Simulation summary

DFT-LDA predicts that the orthorhombic TaRh₂(0 0 1) surface (space group Cmcm) (9.7 Å thick film) (remark: doubtful: it includes the strain energy of another functional's geometry) has a surface energy of 3.1 J/m².
DFT (PBEsol) gives the (010) surface of Y2Zr2O7 (space group C2/m) (14.1 Å film) a surface energy of 1.2 J/m².
vdW-DF gives the tetragonal gallium(II) oxide(0 0 1) surface (space group P4₁2₁2) (11.2 Å thick film) (remark: doubtful: it includes the strain energy of another functional's geometry) a surface energy of 1.4 J/m².
HSE06 hybrid DFT gives the L12 VPd₃(1 1 1) surface (11.1 Å thick film) (remark: doubtful: it includes the strain energy of another functional's geometry) a surface energy of 1.2 J/m².
HSE06 hybrid DFT predicts that the trigonal CsRbPtC₂(112̄0) surface (space group P3m1) (8.2 Å thick film) has a surface energy of 0.3 J/m².
PET-MAD-S 1.6 (machine-learned potential) gives the hexagonal YPdZn(101̄0) surface (space group P6̄2m) (12.5 Å thick film) a surface energy of 1.5 J/m².
MACE-MPA-0 (machine-learned potential) predicts that the trigonal NaRhS₂(112̄0) surface (space group P3̄m1) (7.2 Å thick film) has a surface energy of 0.8 J/m².
SCAN predicts that the (10-10) surface of Ta2Nb (space group P-3m1) (16.1 Å film) has a surface energy of 2.8 J/m².